When the neutral W_Nb defect (site 1 of 5) in tetragonal ZnWNb14 [P4/mmm, tetragonal] (32-atom cell, from the pure elements) is calculated with BEEF-vdW (remark: doubtful: it includes the strain energy of another functional's geometry), the defect formation energy is -0.04 eV.
When a two-dimensional crystal of monoclinic MnCa2Br6 [C2/m, monoclinic] (1 layer) is calculated with PBEsol+SOC, the largest spin moment on one atom is 4.421 μB and the largest orbital moment on one atom, in size is 0.010 μB.